compound & system & functional & weight of the assigned motion in the band [%] \\
\hline
bare Mo(110) & band of the up-and-down vibration of H bonded to three Mo (mixed with the in-plane vibration of H bonded to three Mo; the higher in wavenumber of 2 such; one mode per cell) at the reacting site before the step SiH2* → SiH* + H* (earlier: SiH4 dissociates at its bond to H, then the fragment gives H to the face), 1.1 nm² cell & r²SCAN+rVV10 & 65 \\
α-cristobalite SiO2(101) with a single-silanol density of 4.9 nm⁻² & band of the bend of OH bonded to Si (mixed with the Si-O stretch of OH bonded to Si; the higher in wavenumber of 2 such; one mode per cell) at the reacting site before the step O-HfCl3* + iPrOH → O-HfCl2(OiPr)* + HCl (earlier: HfCl4 binds at O-H and loses Cl as HCl), simulation cell of 1.6 nm² & r²SCAN+rVV10 & 58 \\